Computed values

Q: What does rSCAN give for FrBe2BO3F2 in R32 (+1% biaxial strain in the (0001) plane)?
A: The calculated min. direct gap is 6.207 eV.

Task: estimate the TASK result for Na2InYI6 in R3 (with the lattice vectors of Na2InBiI6).
Answer: calculated min. direct gap 3.953 eV

Task: estimate the DD-PBE0 result for ZnGa2SeSTe2 in P1 (-2% (100) biaxial strain).
Answer: calculated min. direct gap 2.054 eV

Q: What does HSE06 give for indium sesquioxide in C2/m?
A: The calculated min. direct gap is 2.245 eV.
When In2O3 (cubic, Ia-3) is measured, the band gap is 2.8 eV.

Task: estimate the HSE06 result for lead diselenide in Pnnm.
Answer: calculated min. direct gap 1.038 eV

Q: What does rVV10 give for TlSrFCl2 in P2_1/m?
A: The calculated min. direct gap is 4.036 eV.

Task: estimate the HSE06 result for Be2Sn2P3As in C2 (-1.2% biaxial strain in the (001) plane).
Answer: calculated min. direct gap 1.614 eV

Task: estimate the WC result for Sr2HfS4 in I4/mmm (on the lattice of Ba2HfS4).
Answer: calculated min. direct gap 0.896 eV

Task: estimate the r²SCAN result for Fr6Se2IBr in P-6m2 (+1% (0001) biaxial strain).
Answer: calculated min. direct gap 1.697 eV

Task: estimate the M06-SX result for LaPtI in P-3m1 ((0001) plane strained biaxially by +2.25%, remaining dimensions unchanged).
Answer: calculated min. direct gap 1.455 eV

Task: estimate the r²SCAN result for BaSr2CaTe4 in Cmmm.
Answer: calculated min. direct gap 2.013 eV

Q: What does r²SCAN give for CaZrN2 in R-3m (-0.5% biaxial strain in the (0001) plane)?
A: The calculated min. direct gap is 1.440 eV.